Computed values

Formula & System & Theory & Remark & Static sublimation energy without vibrational contributions [kJ/mol] & Δ$_{sub}$H at 298 K (approximated by static Δ$_{sub}$E − 2RT) [kJ/mol] \\
\hline
sublimation 2 Al(C7H18N2)H3(s) → Al2C14H42N4(g) (C7H18N2 has SMILES CN(C)CCCN(C)C) & chain structure, space group Pbca, 8 formula units per primitive cell & PBE0-D4//rev-vdW-DF2 & the same calculation in rev-vdW-DF2 missed its lab check on differences between like compounds & 148.4 & 143.4 \\